DFT results

GaCu<sub>8</sub>Ge<sub>2</sub> [Immm, no. 71], same cell size and shape as Ni<sub>8</sub>GaGe<sub>2</sub> | DFT-r2SCAN | mean nearest-neighbour (NN) spacing: 2.394 Å | mean distance between the Cu site and its first-shell neighbors: 2.532 Å